compound & symmetry & case & method & remark & result \\
\hline
SiCl$_{4}$ (tetrachlorosilane) & #217 & under 2 GPa pressure & MN15-L & - & harmonic mean of the directional hole effective masses 1.592 m_0 \\
ZnSc2CSn & P4/mmm & - & GGA-PBEsol & - & bulk modulus B$_{0}$ 109 GPa \\
La$_{2}$NiSi$_{3}$ & #189 & - & r²SCAN & - & average volume per atom 20.6 Å³/atom \\
Y3AsOS2 & C2/m & - & r²SCAN & doubtful: the gap is so narrow that the bands may be crossed or inverted & theoretical E$_{g}$ 0.02 eV \\
ordered ZrPdCuGa$_{0.5}$Al$_{0.25}$In$_{0.25}$ & #121 & - & LDA & - & density of states N(E) averaged over approximately E$_{F}$ ± 0.4 eV 0.419 states/eV per atom \\
Zr3O & P6322 & -1% biaxial strain in the (0001) plane & r²SCAN & - & density of states N(E) averaged over approximately E$_{F}$ ± 0.2 eV 0.633 states/eV per atom; E(ε) − E(0) 3.010 meV/atom; average in-plane stress (tensile positive) -2.667 GPa \\
CdSiN$_{2}$ & #122 & (001) in-plane biaxial strain of -1.2% & PET-MAD-S 1.6 (machine-learned potential) & - & E(ε) − E(0) 2.573 meV/atom; average in-plane stress (tensile positive) -2.944 GPa \\
CsYS$_{2}$ & #166 & - & LAK & - & harmonic mean of the directional hole effective masses 0.674 m_0 \\
Heusler FeCo$_{2}$Ge & - & - & GGA-PBEsol & - & average volume per atom 11.3 Å³/atom \\
Ti4PtNiAl6 & Imm2 & +1% biaxial strain in the (001) plane & r2SCAN+rVV10 & - & average volume per atom 15.1 Å³/atom \\
VRe7 & P4/mmm & on the lattice of VW7 & HSE & - & bulk modulus B$_{0}$ 274 GPa \\
Ag$_{2}$CdSiS$_{3}$Te & #8 & (001) in-plane biaxial strain of +0.8% & HLE17 & - & harmonic mean of the directional hole effective masses 1.012 m_0 \\